Task: estimate the MACE-MPA-0 (machine-learned potential) result for Sn2AsS [R-3m].
Answer: volume 24.4 Å³/atom

Q: What does r2SCAN+D3(BJ)-ATM give for chalcopyrite AlCuTe2 (biaxially strained by +1.5% in the (100) plane)?
A: The volume is 27.4 Å³/atom.